Q: What does r²SCAN give for SnGeS3 (P2_1/c, #14)?
A: The CBM effective mass is 1.07 m_0.

Task: estimate the HISS result for In4TeS3 (Fmm2, #42).
Answer: CBM effective mass 0.34 m_0

Q: What does r²SCAN give for Zn2Cd2STe3 (Cm, #8)?
A: The CBM effective mass is 0.13 m_0.

Task: estimate the r²SCAN result for SrSn2O3 (Cmcm).
Answer: CBM effective mass 0.18 m_0

Task: estimate the TASK result for a sheet of Mg2BrI3 (Pm) (2 layers).
Answer: CBM effective mass 0.42 m_0

Task: estimate the TASK result for a 2D form of GaAuBrI3 (P1, #1) (1-layer-thick film).
Answer: CBM effective mass 1.60 m_0

Task: estimate the r2SCAN+rVV10 result for a sheet of La2SeF2Cl2 (R-3m) (2 layers).
Answer: CBM effective mass 0.72 m_0

Task: estimate the r2SCAN+D3(BJ) result for a sheet of InGaSSe (Cm) (1 layer).
Answer: CBM effective mass 0.31 m_0

Task: estimate the r2SCAN+rVV10 result for MgBeGe2P3Sb (P1) (remark: doubtful).
Answer: CBM effective mass 0.23 m_0

Task: estimate the LDA result for Zn3SeTe2 (Cc, #9).
Answer: CBM effective mass 0.07 m_0

Task: estimate the r²SCAN result for CdMg5SSe5 (P31m, #157).
Answer: CBM effective mass 0.22 m_0

Q: What does rev-vdW-DF2 give for Pt4SeS7 (Pm) (remark: doubtful)?
A: The CBM effective mass is 0.47 m_0.

Q: What does TASK give for a 2D form of GaIn3Se4 (Cm, #8) (2L)?
A: The CBM effective mass is 0.21 m_0.

Task: estimate the r²SCAN result for BeCu2SnS4 (C2).
Answer: CBM effective mass 0.21 m_0

Q: What does HISS give for a 2D form of Sn3GeSSe7 (Cm, #8) (1-layer-thick film) (remark: doubtful)?
A: The CBM effective mass is 0.32 m_0.

Task: estimate the r²SCAN result for LuLiSeS (P1, #1) (remark: doubtful).
Answer: CBM effective mass 0.43 m_0